First-principles data

Task: estimate the transition-state theory on rev-vdW-DF2//r2SCAN+rVV10 result for the reaction BuSH → SBu* + H* (by S-H scission, opening one of the surface's Si-O bonds; BuSH = butanethiol) on (101) surface of α-cristobalite SiO2 at a coverage of 4.9 NH2 nm⁻² (1.63 nm² surface unit cell, gas-phase pressure of 10 Pa) (remark: this method missed its lab check on sticking probabilities; the slab has a lower form; the surface is metastable, as it has a lower form; with estimated vibrations).
Answer: log10 of the forward rate constant from the adsorbed state (s⁻¹) at 250 °C -8.0

Task: estimate the HSE06 on r2SCAN geometries result for a Zn atom (bonded to 4 O; 3.37 Å from the defect) at an O vacancy (charge 0; the missing O was bonded to 4 Zn; nearest metals Zn at 1.5 Å, Zn at 1.8 Å, Zn at 1.9 Å, Zn at 2.8 Å and Zn at 3.3 Å) in amorphous phase of In-Ga-Zn-O with 1:1:4 cation stoichiometry (remark: such values missed their lab check; a learned potential made the glass).
Answer: zinc-67 quadrupolar coupling C_Q 20.6 MHz

Task: estimate the HSE06 on r2SCAN geometries result for an O atom (bonded to 1 In, 1 Ga and 2 Zn; 3.22 Å from the defect) at an O vacancy holding one H (charge +1; as H on metal; the missing O was bonded to 1 In, 1 Ga and 2 Zn; nearest metals Zn at 1.8 Å, In at 2.2 Å, Zn at 2.3 Å, Zn at 3.0 Å and Ga at 3.1 Å) in a-InGaZnO4 model prepared by cooling at 3 K/ps (remark: such values missed their lab check; a learned potential made the glass).
Answer: oxygen-17 quadrupolar coupling C_Q 2.41 MHz

Task: estimate the LAK on r2SCAN geometries result for an O vacancy (charge +1; the missing O was bonded to 1 In, 1 Ga and 1 Zn; nearest metals In at 2.0 Å, Ga at 2.1 Å, Zn at 2.2 Å, Ga at 3.3 Å and Ga at 3.7 Å) in amorphous In-Ga-Zn oxide (In:Ga:Zn = 1:4:1) (remark: not checked against measurements; a learned potential made the glass; this form is never the stable one in HSE06).
Answer: standard deviation of the complete electron paramagnetic resonance line shape from hyperfine coupling to indium, gallium and hydrogen nuclei 429.9 mT, square root of the second central moment of the full EPR spectrum due to In, Ga and H hyperfine interactions without the nucleus contributing most 7.2 mT and spin participation ratio (as a fraction of a cell of about 170 atoms) 0.035

Task: estimate the PBE0-D3(BJ)//ωB97X-D3(BJ) result for the gas-phase ion-pair formation e⁻ + TaCl2(OMe) → TaCl2⁻ + OCH3⁺ (rearranged) + e⁻ (remark: not checked against measurements; a ground state's spin is unsure).
Answer: thermochemical reaction threshold ΔE(0 K) 10.85 eV

Task: estimate the harmonic transition-state theory on RPBE//rev-vdW-DF2 result for the surface step CH2C* + O* → CHC* + OH* on the (110) face of molybdenum (remark: only an estimate, as no saddle converged).
Answer: log10(kf/s⁻¹) at 200 °C, per site at unit coverages 2.0, log10(kf/s⁻¹) at 300 °C, per site at unit coverages 3.9, log10(kf/s⁻¹) at 400 °C, per site at unit coverages 5.3 and log10 kb (s⁻¹ per site, unit coverages) at 300 °C 6.3

Q: What does rev-vdW-DF2 give for the surface reaction CHOH(ads) → HCO(ads) + H(ads) on ScSi(010) with mixed Sc/Si termination (c < a < b) (remark: not checked against measurements; the program warned about an electronic state)?
A: The ΔEr (each adsorbed species calculated separately) is -1.37 eV.

Task: estimate the harmonic transition-state theory on RPBE//rev-vdW-DF2 result for SiHOH(ads) → SiOH(ads) + H(ads) on the Ru(0001) surface (remark: no saddle was found on the path).
Answer: log10 kb (s⁻¹ per site, unit coverages) at 300 °C 11.4

Task: estimate the r2SCAN+rVV10 result for Ag3 cluster on defective freestanding 1L-MoS2, with 1 of every 16 top-face S atoms missing (no reaction with the surface) (remark: this method missed its lab check; the flat form isn't level).
Answer: energy of the heaped or upright form less the flat-lying form -0.05 eV

Q: What does r2SCAN + T-matrix give for a H interstitial defect in B3 aluminum arsenide (defect charge of +1) (remark: not checked against measurements; the defect's scattering is probably a little low; a weak resonance can come from the cell's size; rough, as an atom is too loosely held to be harmonic)?
A: The phonon-scattering resonance frequency f_res is 1.8 THz.

Task: estimate the r2SCAN result for 1/6[11-2](111) slip in cadmium selenide (F-43m) (glide-type plane, not shuffle) (remark: not checked against measurements).
Answer: unstable stacking-fault energy, relaxed only along the normal 576 mJ/m², normalized displacement at the GSFE curve maximum, with atoms relaxed only normal to the fault plane 0.5, peak restoring shear stress from the GSFE curve, normal-only relaxation 7.64 GPa and GSFE at full slip (normal relaxation only) 1.6 mJ/m²

Task: estimate the r2SCAN result for Cu dopant on the Ge lattice site at the Shockley partial with 30° between its line and Burgers vector in germanium (Fd-3m) (Burgers vector 1/6⟨112⟩, line along ⟨110⟩, glide plane (111), core structure: glide set, with its core atoms paired along the line, one defect per 16.1 Å of line) (remark: this method missed its lab check in Si).
Answer: defect–dislocation binding energy at EF = EV + 0.09 eV, positive for attraction 0.99 eV and defect–dislocation binding energy at EF = EV + 0.23 eV, positive for attraction 0.99 eV

Task: estimate the DD-r2SCAN result for Ni on Si's site in diamond cubic Si (Fd-3m) (net spin 1 μB at charge +1 and 0 μB at charge 0) (remark: the spin is unsure; a lower electronic state was found; such values missed their lab check).
Answer: vertical optical emission energy, conduction band to defect, charge +1 before capture 0.84 eV, vertical optical transition energy for electron ionization at q = 0 1.10 eV and vertical hole photoionization energy of the defect in charge state +1 0.31 eV

Task: estimate the r2SCAN+rVV10//rev-vdW-DF2 result for Al(CH3)2/γ-TiAl(110) (Al-terminated) (remark: the same calculation in rev-vdW-DF2 missed its lab check; some starts fell apart, so it may be short-lived; the slab's lower magnetic state isn't used).
Answer: E_f [reference phases: Al(s), CH4(g), H2(g)] 0.59 eV

Q: What does rev-vdW-DF2//r2SCAN+rVV10 give for the reaction C2H4(g) → C2H4* (addition to dangling bonds; one C atom bonds to each site) at the two atoms of one dimer (bare Ge and bare Ge) on clean Si(001)-(2×1) surface (A = 2.36 nm² per surface cell) (remark: r2SCAN+rVV10 missed its lab check on barriers)?
A: The activation energy from the adsorbed state is 0.31 eV, the transition state energy with respect to the isolated reactants is -0.39 eV and the reverse barrier height Eb,rev is 0.73 eV.

Task: estimate the RPBE//r2SCAN+rVV10 result for the etch step *Ga + *OH + HCl(g) + H2O(g) → *Ga-Cl + H2O(g) + H2O(g) (HCl turning OH into H2O, with H2O as the proton's relay) on GaN(10-10), with one OH on each top Ga and one H on each top N (0.99 nm² cell) (remark: not checked against measurements).
Answer: activation barrier (from an intermediate) 0.29 eV, barrier height relative to the separated reactants -0.05 eV, backward barrier from the surface-bound products 0.60 eV and overall energy barrier (largest increase from any state to a subsequent one, including desorption) 0.29 eV

Task: estimate the transition-state theory on r2SCAN+rVV10 result for MoO2Cl2 adsorbed on a full inhibitor layer of bis(dimethylamino)dimethylsilane (bound by SiMe2(NMe2)2 → SiC4H12N* + C2H6N*; 1.3 per nm²) on bare W(110) (1.48 nm² cell, gas at 10 Pa) (remark: not checked against measurements; with estimated vibrations).
Answer: lg θeq for molecular adsorption at 400 °C, with no reactions considered 0.0

Q: What does rev-vdW-DF2 give for CH3C(CH)NC(CH3)NC(CH2)CH2(ads) → CH3C(C)NC(CH3)NC(CH2)CH2(ads) + H(ads) on the Cu(111) surface (remark: not checked against measurements)?
A: The ΔEr (each adsorbed species calculated separately) is 1.02 eV.

Q: What does optB88-vdW//rev-vdW-DF2 give for CH3N(C)CHCH(O)N(CH)CH3(ads) → CH3N(C)CH(O)CHN(C)CH3(ads) + H(ads) on the Co(0001) surface (remark: not checked against measurements)?
A: The ΔEr (each adsorbed species calculated separately) is -0.61 eV.

Q: What does r2SCAN+rVV10 on rescaled PBEsol geometries give for the silver impurity atom on the (111) facet of nickel (Fm-3m) (stepped (557) surface, no reconstruction, close-packed A steps separated by 12.0 Å terraces, one topmost-layer Ni replaced by Ag every 7.3 Å along the bottom of the step)?
A: The Ag magnetic moment is 0.0 μ_B.

Task: estimate the HSE06 result for substitutional defect Si_Se in an unsupported 2H-MoSe2 sheet one monolayer thick (remark: such sites, shapes and spins missed their lab check).
Answer: total magnetic moment (spin only) in charge state +1 1 μ_B, distance from Si to the nearest Mo atom, charge state q = +1 2.37 Å, Bader charge on Si (q = +1) 0.40 e, total magnetic moment (spin only) in charge state 0 0.0 μ_B, distance from Si to the nearest Mo atom, charge state q = 0 2.36 Å and Bader charge on Si (q = 0) 0.43 e

Q: What does r2SCAN on r2SCAN+rVV10 geometries give for a surface Ir atom (bonded to O and 9 Ir, and to O of the adsorbate; 1.1 Å below the adsorbate-free surface's top heavy atom) beside intact adsorbed RuO4 on Ir(111) surface with a 1/4 ML (2×2) oxygen overlayer in fcc hollow sites (areal coverage of 0.98 per square nanometer) (remark: a bond of the surface opens)?
A: The atoms-in-molecules (AIM) charge on Ir in the ground state is 0.44 e and the final-state partial charge on Ir from Bader analysis, including the charge of the core hole is 0.26 e.

Q: What does DD-PBE0 on HSE06 geometries give for a Ti interstitial defect in monoclinic hafnium dioxide (P2_1/c) (charge +3, spin 1/2, about C1 symmetry, nucleus: Hf with 7 O at 2.02 to 2.28 Å, 3.44 Å from the atom with the most spin)?
A: The Voronoi atomic spin population ρ is 0.003 electrons.

Task: estimate the HSE06 on r2SCAN geometries result for an O atom (bonded to 2 In and 2 Zn; 2.46 Å from the defect) at an O vacancy (charge 0; the missing O was bonded to 3 In and 1 Zn; nearest metals In at 1.7 Å, In at 2.1 Å, Zn at 2.4 Å, In at 2.7 Å and Zn at 3.1 Å) in amorphous In-Ga-Zn oxide (In:Ga:Zn = 4:2:3) (remark: such values missed their lab check; a learned potential made the glass; it may ionize in a larger cell).
Answer: oxygen-17 quadrupolar coupling C_Q 3.99 MHz